Simulation summary

| crystal | space group | theory | me* [m_e] |
|---|---|---|---|
| Pr4N2Te3 | Pnma, orthorhombic | r2SCAN+rVV10 | 0.89 |
| BaAcCrO4 | I4mm, tetragonal | r2SCAN+U | 0.56 |
| NiGeS | Pca21, orthorhombic | r²SCAN | 0.91 |
| platinum pentafluoride (PtF5) | C2/c, monoclinic | r2SCAN+rVV10 | 37.00 |
| Fr6NiSi2O8 | P-1 | r2SCAN+U | 1.20 |
| Li2CeAcSe4 | P2/m, monoclinic | r2SCAN+rVV10 | 3.20 |
| CsVH2Cl8 | C2/m | r2SCAN+rVV10 | 4.30 |
| RaSi6ON8 | Imm2, orthorhombic | r²SCAN | 0.96 |
| Cs3TlFe2Cl8 | C2, monoclinic | r2SCAN+U+rVV10 | 12.00 |
| NiRuSbO6 | P-31c, trigonal | r2SCAN+U | 3.00 |
| Ba8P5At | I-4, tetragonal | r2SCAN+rVV10 | 0.59 |
| Cs3Li2NpBr9 | P-3m1, trigonal | r2SCAN+rVV10 | 9.10 |